First-principles data

## In2GaP3 (P3m1), on the lattice of In2GaAs3
PBEsol results
c44: 30.34 GPa